Calculated properties

According to r2SCAN, interstitial F in a stack of monoclinic HfO2(010) between TiN(001) electrodes (2.3 Å inside the electrode from interface 1, 9.4×10¹³ per cm²) (remark: one site in one model; the defect moves or rebonds away from this site) has a shortest bond length of the F atom, to Ti of 2.18 Å and a Bader charge on F of -0.87 e.